Calculated properties

crystal & space group & functional & formation energy per atom [eV per atom] \\
\hline
Sn5C4Ge & Imm2 & DFT-PBEsol & 0.73 \\